First-principles data

| Crystal | System | Functional | Remark | Result |
|---|---|---|---|---|
| V_Ga + H near the interface of an amorphous HfO2 film on amorphous InGa3Zn2O8 | z = 3.0 Å into amorphous InGa3Zn2O8, with z = 0 at interface 1 | TASK | one site in one model; a metastable level in HSE06; the glass itself may hold the carrier; the passivant doesn't stay bonded at the defect; the defect moves or rebonds away from this site; includes a wider rearrangement of the stack; the same calculation in HSE06 missed its lab check | (+3/+2) charge transition level above the VBM of amorphous InGa3Zn2O8 0.51 eV |
| Ga-site Ge with added H close to the a-Al2O3/a-InGa3Zn2O8 interface | z = 2.1 Å into amorphous InGa3Zn2O8, with z = 0 at interface 1 | TASK | one site in one model; the glass itself may hold the carrier; includes a wider rearrangement of the stack; the same calculation in HSE06 missed its lab check | (+2/0) charge transition level above the VBM of amorphous InGa3Zn2O8 2.12 eV |